rhombohedral Cu7W6 (R-3m); PBEsol; frequency of the lowest Γ-point optical mode (negative values denote imaginary frequencies) 86.89 cm^-1
MnFe14Si (Cmmm); PBEsol; N(E) within ~0.4 eV of EF 1.017 states/eV per atom; spin polarization near EF 27.29 %; maximum atom-resolved spin moment 2.247 μB
tetragonal InNiPd2 (P4/mmm), same cell size and shape as Pd2AuIn; r2SCAN; polycrystalline Poisson's ratio ν (Hill average) 0.313; longitudinal acoustic velocity (polycrystalline average) 3.528 km/s; transverse sound velocity vt of the polycrystalline aggregate 1.842 km/s; elastic-constant Debye temperature TD 240.4 K
rhombohedral ZnCd4S5 (R3m), (0001) biaxial strain, ε∥ = +2.4%, ε⊥ = 0; HSE06; calculated min. direct gap 2.124 eV
hexagonal YbRbS2 (P6_3/mmc); PBEsol; effective mass of electrons 0.50 mₑ
tetragonal GaCd2LiTe4 (I-42m), same cell size and shape as LiCd2InTe4; PBEsol; compression modulus 28 GPa
monoclinic Al5AgIrY (C2/m), under uniaxial strain of +2% in the [010] direction, other dimensions fixed; SevenNet-0 (machine-learned potential); strain energy Es 3.127 meV atom⁻¹; uniaxial tensile stress (negative in compression) 2.580 GPa
ScV2B6 (P6/mmm); SevenNet-l3i5 (machine-learned potential); elastic stiffness c44 150.2 GPa; polycrystalline Poisson's ratio ν (Hill average) 0.245; longitudinal acoustic velocity (polycrystalline average) 10.04 km/s; transverse sound velocity vt of the polycrystalline aggregate 5.839 km/s; elastic-constant Debye temperature TD 947.4 K